Within PBE+U, Mg6VO8 in I4/mmm is found to have a cell parameter a of 6.027 angstrom and a lattice parameter c of 8.436 angstrom.
Ga3P2As in Cc, #9 (biaxially strained by -2% in the (001) plane) was studied in HSE06@PBE, where its theoretical lowest direct bandgap equals 2.396 eV.
Within PBE, CdCuO2 in R3m, #160 (under uniaxial strain of +1% in the [0001] direction) is found to have an atomic volume of 14.2 Å^3/atom.
ordered PbTe0.75Se0.25 in R3m, #160 was studied in PBEsol, where its elastic stiffness constant C33 equals 51.33 GPa, its elastic stiffness constant C44 equals 34.64 GPa, its isotropic Poisson ratio (VRH) equals 0.257, its longitudinal acoustic velocity (polycrystalline average) equals 2.887 km s⁻¹, its aggregate shear-wave velocity VS equals 1.650 km s⁻¹ and its Debye temperature (elastic) equals 170.9 K.
Fe5Si3 in P63/mcm (+2% biaxial strain in the (0001) plane, other dimensions held) was studied in CHGNet 0.3.0 (machine-learned potential), where its strain energy equals 7.978 meV atom⁻¹ and its average in-plane stress (σxx + σyy)/2 (tensile > 0) equals 5.645 GPa.
P4S5 in P21/m (+1.5% uniaxial strain along [001]) was studied in r²SCAN+D3(BJ), where its cell parameter a equals 6.388 angstrom, its cell length b equals 10.77 angstrom, its lattice parameter c equals 6.697 angstrom, its D_calc equals 2.291 g cm⁻³, its average nearest-neighbor distance ⟨dNN⟩ equals 2.107 angstrom and its shortest S nearest-neighbour distance equals 2.101 angstrom. Experimentally, unstrained P4S5 (β, P21/m) has a density of 2.26 g/cm³ (single crystal, X-ray density, X-ray diffraction).
LuTiSeO6 in P312, #149 (P = 8 GPa) was studied in SevenNet-l3i5 (machine-learned potential), where its atomic volume equals 11.4 Å^3/atom.
BaNi2PAs in I4mm, #107 was studied in PBEsol, where its atomic volume equals 18.7 Å^3/atom.